DFT results

r²SCAN+rVV10 predicts that orthorhombic GaSiAs (Imm2) has a mass density of 4.41 g/cc, a formation energy with respect to competing phases of 58 meV atom⁻¹ and a crystal binding energy relative to isolated atoms of 3.87 eV atom⁻¹.
r2SCAN predicts that Ca8PdAu4 (R-3m) has a mass density of 4.93 g/cc, a formation energy with respect to competing phases of 136 meV atom⁻¹, a crystal binding energy relative to isolated atoms of 3.21 eV atom⁻¹ and a N(EF) of 0.74 per eV per atom.